titanium tantalum indium carbide (Ti₃TaIn₂C₂) (P3m1) by r2SCAN → bulk elastic modulus 151 GPa
Co-Pd-Cu-Zn compound CoPdCu₄Zn₆ (I4/mmm) by PET-OMat-S (machine-learned potential) → bulk elastic modulus 119 GPa
Ag₅PO₄Te (P4/nmm) by PBEsol → bulk elastic modulus 77 GPa
SrMgAl3 (I-4m2) by r2SCAN → bulk elastic modulus 52 GPa
cesium sodium iron fluoride (Cs₂NaFeF₆) (Fm3̄m) by PBEsol → bulk elastic modulus 40 GPa
ordered Hg₀.₅Zn₀.₅S (P6₃mc), cell parameters taken from HgZnSe₂ by PET-OMat-S (machine-learned potential) → bulk elastic modulus 26 GPa
C₄Cl₃CoO₄Ge (R3), cell parameters taken from C₄Cl₃CoO₄Si by HSE06+D3(BJ) → bulk elastic modulus 9 GPa
AgGaGeSe4 (I-4) by MACE-MPA-0 (machine-learned potential) → bulk elastic modulus 30 GPa
Zr-Au-Sn compound Zr₆AuSn (Pm3̄) by r2SCAN → bulk elastic modulus 115 GPa
Cd2Hg2SSe3 (P3m1) by PBEsol → bulk elastic modulus 53 GPa
Hf4Ta4MnRu7 (P-43m) by PBEsol → bulk elastic modulus 241 GPa
strontium yttrium iron oxide (SrYFe₂O₅) (P4/mmm) by HSE06 → bulk elastic modulus 148 GPa
lithium cadmium nitride (Li₄CdN₂) (C2/m) by PBEsol (remark: doubtful: it relaxed to a cell whose proportions differ from the given one's by over 8%) → bulk elastic modulus 67 GPa
cubic KOsO₃ by SG4 → bulk elastic modulus 215 GPa
cadmium mercury zinc selenide (CdHg₂Zn₂Se₅) (R3m) by MACE-MPA-0+D3(BJ) (machine-learned potential) → bulk elastic modulus 51 GPa
Cd₆ZnS₂Se₅ (R3m) by Stillinger-Weber (force field) → bulk elastic modulus 58 GPa